| compound | system | functional | remark | d_min(Cu-Ti) at the Cu solute [Å] | d_min(Cu-Ru) at the Cu solute [Å] | q_Bader of the Cu solute [e] | local magnetic moment of the Cu solute from Hirshfeld analysis [μ_B] | Voronoi cell volume of the Cu solute [Å^3] |
|---|---|---|---|---|---|---|---|---|
| Cu at the coincidence interface of Ru(0001) with Ti-terminated TiN(111) | most stable site, one solute atom per 1.01 nm², matched at 16:13 surface cells, rotated by 13.9°, TiN strained by 0.3% and 0.3% | r²SCAN | an idealized interface, with no sites tried inside the TiN | 2.44 | 2.55 | -0.20 | 0.00 | 13.9 |